Computed values

PBE gives Ru3LaGeSi (space group P6/mmm) a DOS within ~0.4 eV of EF of 0.865 states/eV per atom.

LDA gives spinel CoNi2S4 (space group Fd-3m) a DOS within ~0.4 eV of EF of 0.514 states/eV per atom.

rev-vdW-DF2 predicts that Sn4S3Se4Te (space group P3m1) (+3% uniaxial strain along [0001]) has a DOS within ~0.4 eV of EF of 0.193 states/eV per atom, a strain energy per atom of 1.612 meV per atom and a longitudinal stress in uniaxial tension (+) or compression (−) of 0.655 GPa.

WC predicts that Mo5WN6 (space group C2/m) ([100], [001] shear strain component = +2.25%) has a DOS within ~0.4 eV of EF of 0.484 states/eV per atom.